First-principles data

Crystal  Space group  Case  Functional  Work function φ [eV]
Hf$_{2}$S$_{6}$Sn  -  neutral vacant S site (next to 3 Hf) in a sheet, cell size N$_{atoms}$ = 27  WC  5.3
SrPtGe3  I4mm  (100) surface, 9.0 Å film  DFT-LDA  4.3
NiSi  -  (100) film, about 8 Å thick, with Ge for the outermost Si  DFT-LDA  4.6
arsenopyrite-type RuSbTe (001) surface  -  12.1 Å thick layer  GGA-PBEsol  4.7